Q: What does rigid-ion Morse (force field) give for tetragonal O₆Sr₂TiZr in I4/m (+1% axial strain along [001] at fixed cross-section)?
A: The strain energy Es is 1.146 meV atom⁻¹ and the uniaxial tensile stress (negative in compression) is 2.747 GPa.